Ba24PbTh7S56 in Amm2
functional: r2SCAN+rVV10
D_calc: 4.63 g/cc
formation energy ΔE_cp relative to the most competing phases: 26 meV atom⁻¹
cohesion energy: 5.04 eV/atom